Calculated properties

According to r2SCAN, quasi-harmonic to first order, trigonal Al$_{4}$Zn$_{4}$YP$_{8}$ (P-3m1, no. 164) has a thermal expansion along c at 300 K by r2SCAN of 10.2 10⁻⁶/K.
At the r2SCAN, quasi-harmonic to first order level, rhombohedral Nb$_{6}$Zr$_{3}$Ge$_{2}$C$_{7}$ (R-3m, no. 166) shows a thermal expansion along c at 300 K by r2SCAN of 12.7 10⁻⁶/K.